Simulation summary

Calculations on orthorhombic Li2Bi2Se3S (100) in Imm2 (11.2 Å thick film) with PBE0@PBE yield a calculated bandgap of 1.95 eV.